| Formula | Case | Functional | Remark | Activation energy Ea with respect to the adsorbed reactant state [eV] | Transition-state energy minus the sum of the isolated reactant energies [eV] |
|---|---|---|---|---|---|
| α-cristobalite SiO₂(101) with a surface NH₂ density of 4.9 nm⁻² | etch step (*O)2SiF2 + HF(g) + NH3(g) → (*O)SiF3 + *OH + NH3(g) (HF breaking the Si-O back bond, with NH3 as the proton's relay; once the site has reacted with 1 HF), 1.63 nm² cell | rev-vdW-DF2//r2SCAN+rVV10 | r2SCAN+rVV10 missed its lab check on barriers; the products lie above the transition state; the saddle covers only part of the step; the surface is metastable, as it has a lower form | 0.44 | -0.74 |